DFT results

| formula | functional | remark | result |
|---|---|---|---|
| grain-boundary diffusion of Ag along the (10-11)[1-210] symmetric tilt boundary of hcp Ru | RPBE | the same calculation in r2SCAN missed its lab check | relative energy of substitutional Ag, referenced to the most stable Ag state there 0.00 eV; energy of the Ag_Ru–v_Ru pair above the most favourable Ag configuration there 1.38 eV |
| Ag diffusion along the Σ5 twist grain boundary on the (001) plane of fcc Cu | PBEsol | the same calculation in r2SCAN missed its lab check | relative energy of substitutional Ag, referenced to the most stable Ag state there 0.00 eV; energy of the Ag_Cu–v_Cu pair above the most favourable Ag configuration there 0.53 eV; ΔE_int for Ag (interstitial or interstitialcy, relative to the most stable Ag state there) 0.69 eV |